First-principles data

Within DFT (r2SCAN), tetragonal Ga3Pt4MgSr2 (P-4m2) is found to have a 5d orbital population per Pt atom (occupied states) of 9.2, an EF-referenced center of mass of the occupied Pt 5d partial DOS of -3.54 eV, a 4s orbital population per Ga atom (occupied states) of 1.4, an EF-referenced center of mass of the occupied Ga 4s partial DOS of -6.73 eV, a 4p orbital population per Ga atom (occupied states) of 2.4 and an EF-referenced center of mass of the occupied Ga 4p partial DOS of -3.31 eV.

monoclinic C16H13N3O (Pc) was studied in r2SCAN+rVV10 shifted to the HSE06 gap, where its n∞ equals 1.87, its high-frequency dielectric constant equals 3.48, its n at 589 nm equals 1.94, its long-wavelength Δn equals 0.211, its Δn(589 nm) equals 0.258 and its Abbe no. equals 15.

Within DFT (r2SCAN), EuTl2 (P63/mmc) is found to have a volume scaling exponent of the magnetic moment of 0.01 and a bulk modulus of 35.4 GPa.

Within r2SCAN+rVV10, AgSn2Sb2 (C2/m) is found to have a cell volume per atom of 27.7 A^3/atom.

Within DFT (r2SCAN), hexagonal Ti3Zr3GeSi2 (P-62m) is found to have a plasma energy of 2.64 eV, a Fermi velocity vF (rms) of 2.84 ×10⁵ m/s, a resistivity–mean free path product (ρλ) of 21.3 ×10⁻¹⁶ Ω m², a lowest plasma frequency ωp of 1.66 eV, a maximum Drude plasma frequency of 3.92 eV and a product of bulk resistivity and mean free path (ρ0λ) along the optimal axis of 9.74 ×10⁻¹⁶ Ω m².

Ba2BiSbSe5 (Cmc21) was studied in r2SCAN+rVV10, where its cell volume per atom equals 31.0 A^3/atom.

tetragonal ZnCuPt2La (I-4m2) was studied in DFT (r2SCAN), where its abs. cross section per particle volume (small sphere in water, 400–700 nm) equals 16 μm²/μm³ and its abs. cross section per particle volume (small sphere in water, 700–1350 nm) equals 6.9 μm²/μm³.

Within DFT (r2SCAN), monoclinic Sn3Rh4As (Pm) is found to have an abs. cross section per particle volume (small sphere in water, 400–700 nm) of 14 μm²/μm³ and an abs. cross section per particle volume (small sphere in water, 700–1350 nm) of 4.3 μm²/μm³.

ScI2Cl (C2/m) was studied in r2SCAN+rVV10, where its Vzz at the Sc nucleus equals 0.67 ×10²¹ V/m², its EFG asymmetry parameter η at the Sc site equals 0.46, its magnitude of the Sc quadrupole coupling constant equals 3.56 MHz, its maximum scandium nuclear quadrupole resonance (NQR) frequency equals 0.746 MHz, its Vzz at the I nucleus equals -20.1 ×10²¹ V/m² and its EFG asymmetry parameter η at the I site equals 0.19.

Within DFT (r2SCAN), cubic ordered Sr0.75Ca0.25Au (Im-3m) is found to have a CIELAB lightness L* of 71, an a* (CIELAB colour) of 14, a CIELAB b* of 24 and a CIELAB chroma C* of 28.

Within hybrid DFT (HSE06), cubic NpKS3 (Pm-3m) is found to have a computed spin-resolved band gap (one channel) of 3.39 eV.

monoclinic Nb2Zr6O17 (C2) was studied in r2SCAN shifted to the HSE06 gap, where its direct-transition absorption onset at α = 1 × 10⁴ cm⁻¹ equals 4.67 eV, its computed offset of the absorption onset above the band gap equals 0.21 eV, its direct-transition absorption onset at α = 10 × 10⁴ cm⁻¹ equals 5.02 eV, its direct-transition absorption coefficient α(589 nm) equals 0.00 per μm and its photovoltaic efficiency limit of a 0.5 μm film from direct optical transitions equals 0.0 %.

Within r2SCAN shifted to the HSE06 gap + spin-orbit coupling, rock-salt CaTe is found to have a direct-transition absorption coefficient α(589 nm) of 0.00 per μm and a photovoltaic efficiency limit of a 0.5 μm film from direct optical transitions of 1.3 %.

Within DFT (r2SCAN), orthorhombic Ir3Co3V2 (Pmmm) is found to have a cell volume per atom of 12.5 A^3/atom.

Within r2SCAN+U, monoclinic NpFeSrO5 (C2/c) is found to have a formation enthalpy of -2.85 eV atom⁻¹.

Within r2SCAN shifted to the HSE06 gap, trigonal Tl4K2O7 (P-31m) is found to have an ordinary-ray index of refraction at a wavelength of 589 nm of 2.53 and a refractive index along the c axis at 589 nm of 2.29.

monoclinic AuBa2Si2 (C2/m) was studied in DFT (r2SCAN), where its plasma energy equals 1.71 eV, its Fermi velocity vF (rms) equals 2.67 ×10⁵ m/s, its resistivity–mean free path product (ρλ) equals 48.8 ×10⁻¹⁶ Ω m², its lowest plasma frequency ωp equals 1.09 eV, its maximum Drude plasma frequency equals 2.15 eV and its product of bulk resistivity and mean free path (ρ0λ) along the optimal axis equals 31.5 ×10⁻¹⁶ Ω m².

trigonal LiRbSiH6 (P312) was studied in r2SCAN shifted to the HSE06 gap, where its n∞ equals 1.69, its high-frequency dielectric constant equals 2.87, its n at 589 nm equals 1.73, its long-wavelength Δn equals 0.017, its Δn(589 nm) equals 0.021 and its Abbe no. equals 26.

tetragonal SnScLa2O (P4/mmm) was studied in DFT (r2SCAN), where its average QTAIM charge of La equals 1.15 e, its average QTAIM charge of Sc equals 1.16 e, its average QTAIM charge of Sn equals -1.94 e and its average QTAIM charge of O equals -1.51 e.

Within DFT (r2SCAN), orthorhombic InRh4Ti3 (Pmma) is found to have an unscreened free-carrier plasma energy ħω_p of 2.86 eV, a minimum Drude plasma frequency over polarization directions of 1.75 eV, a position of the lowest plasmon resonance of 12.11 eV, a solar energy absorption of an opaque layer of 46 %, a fraction of daylight transmitted by a 10-nm-thick film of 23 % and a width of the energy range where the principal components of Re ε differ in sign of 0.00 eV.

Sc5CSe4 (I4/mmm) was studied in DFT (r2SCAN), where its cell volume per atom equals 19.1 A^3/atom.

Within DFT (r2SCAN), orthorhombic Mn6V5Ti (Cmmm) is found to have a cell volume per atom of 13.2 A^3/atom.

Co2Ni9Ga (P4/mmm) was studied in DFT (r2SCAN), where its net spin moment equals 0.81 μ_B/atom.

tetragonal Ag6BO8S (I4_1/amd) was studied in DFT (r2SCAN), where its Ag 4d PDOS at EF (states/eV/Ag atom) equals 0.33, its B 2p PDOS at EF (states/eV/B atom) equals 0.003, its S 3p PDOS at EF (states/eV/S atom) equals 0.010 and its O 2p PDOS at EF (states/eV/O atom) equals 0.27.

Within DFT (r2SCAN), orthorhombic Sc2LaS4 (Cmcm) is found to have a C44 of 37.4 GPa, a C55 of 51.0 GPa and a C66 of 65.6 GPa.

Within DFT (r2SCAN), rhombohedral Au12Cu5Ca2 (R-3m) is found to have a Ca 3d PDOS at EF (states/eV/Ca atom) of 0.23, a Cu 3d PDOS at EF (states/eV/Cu atom) of 0.095 and an Au 5d PDOS at EF (states/eV/Au atom) of 0.081.

rhombohedral Fe3NiLi3O8 (R-3m) was studied in r2SCAN+U shifted to the HSE06 gap, where its n∞ equals 2.23, its high-frequency dielectric constant equals 4.96, its n at 589 nm equals 2.37, its long-wavelength Δn equals 0.244, its Δn(589 nm) equals 0.300 and its direct-transition absorption onset at α = 1 × 10⁴ cm⁻¹ equals 2.88 eV.

orthorhombic SrTeSe3 (Pnma) was studied in r2SCAN+rVV10, where its conduction-band effective mass along b equals 0.10 m_e, its effective mass of electrons along the crystallographic a axis equals 0.30 m_e and its electron effective mass along [001] equals 3.0 m_e.

Within DFT (r2SCAN), Hf3Zr2N4 (C2/m) is found to have a C11 of 409 GPa, a C12 of 140 GPa, a C13 of 148 GPa, a C22 of 422 GPa, a C23 of 134 GPa and a C33 of 376 GPa.

Within r2SCAN+rVV10, tetragonal Au2BaSiTe4 (I-42m) is found to have a Ba 5d PDOS at EF (states/eV/Ba atom) of 0.011, an Au 5d PDOS at EF (states/eV/Au atom) of 0.028, a Si 3p PDOS at EF (states/eV/Si atom) of 0.013, a Te 5s PDOS at EF (states/eV/Te atom) of 0.006 and a Te 5p PDOS at EF (states/eV/Te atom) of 0.050.

Au8Zn5Ga (I-4) was studied in DFT (r2SCAN), where its interband contribution to ε2 at 0.5 eV equals 223, its interband contribution to ε2 at 0.75 eV equals 117, its interband contribution to ε2 at 1 eV equals 65, its interband contribution to ε2 at 1.25 eV equals 39, its interband contribution to ε2 at 1.5 eV equals 21 and its interband contribution to ε2 at 2 eV equals 9.8.

Within DFT (r2SCAN), rhombohedral Cu3IrSc4 (R-3m) is found to have a density of states at the Fermi level with spin-orbit coupling of 0.68 per eV per atom and an E_coh (SOC) of 4.77 eV atom⁻¹.